Ca3Cu8Ga3 [P-1] by r2SCAN+SOC -> electronic density of states near the Fermi level (within about 0.4 eV) 0.397 states/eV per atom
BaY3Ru, slab model of the (001) surface, ca. 13 Å thick, in the ordered crystal's own setting, outermost Ba sites occupied by Ca by HSE06 -> net magnetization 0.10 μB per atom
HfTaC2 [P3m1], Nb substituting for Hf (site 1 of 3), 1 in 9 by PET-OMat-S (machine-learned potential) -> substitution energy E_sub 1.03 eV
TaMo2CN2 [No. 187] by HSE06 (remark: doubtful: it includes the strain energy of another functional's geometry) -> ΔHf -0.63 eV per atom
Ge6C [No. 12], Sb_Ge (site 5 of 6), 1 of 24 replaced by HSE06 -> electronic density of states near the Fermi level (within about 0.4 eV) 0.080 states/eV per atom
K2HfH6 [No. 189] by WC (remark: doubtful: it includes the strain energy of another functional's geometry) -> ΔHf -0.38 eV per atom
Mo2Co2Ni3Si8 [No. 160], Ge_Si (site 6 of 8), 1 of 24 replaced by r2SCAN+SOC (remark: doubtful: it includes the strain energy of another functional's geometry) -> substitution energy E_sub 0.32 eV
MgIr2In [P4/mmm], neutral H interstitial, 32-atom cell by r²SCAN -> electronic density of states near the Fermi level (within about 0.4 eV) 0.265 states/eV per atom
BiGaSe3 [No. 2], V_Ga^{0}, vs. pure elements, 30 atoms/cell by r²SCAN (remark: doubtful: it includes the strain energy of another functional's geometry) -> ΔEf 3.12 eV
Nb2AlC MAX phase [No. 194], Ge_Nb, 1 of 16 replaced by mBEEF (remark: doubtful: it includes the strain energy of another functional's geometry) -> substitution energy E_sub 4.28 eV
Mg2PbSiP4 [I-4] by LDA -> ΔHf -0.27 eV per atom
fluorite protactinium dioxide(110) surface, 7.6 Å thick film by PBEsol -> vacuum work function 2.24 eV
MgCdZnTe3 [No. 8] by PBEsol -> calculated band-gap energy 1.31 eV
TaNiGe(001) surface [No. 62], 10.7 Å thick film by PBEsol -> electronic density of states near the Fermi level (within about 0.2 eV) 0.738 states/eV per atom
Cu3In(100) surface [No. 139], 5.7 Å thick film by BEEF-vdW (remark: doubtful: it includes the strain energy of another functional's geometry) -> surface energy σ 1.03 J/m^2
Au4Si [I-42m], (110) surface, 8.0 Å film by HSE06 -> calculated band-gap energy 0.00 eV